Simulation summary

At the LAK on r2SCAN geometries level, an O atom (bonded to 1 In, 1 Ga and 1 Zn; 3.19 Å from the defect) at interstitial H (charge -1; as H on metal; nearest metals In at 1.8 Å, In at 2.0 Å, Ga at 3.0 Å, Ga at 3.0 Å and In at 3.1 Å) in glassy InGaZnO4 (remark: such values missed their lab check; a learned potential made the glass; usually not the lowest form at this charge; includes a lasting rearrangement of the glass) shows a NQCC C_Q for ¹⁷O of 3.71 MHz.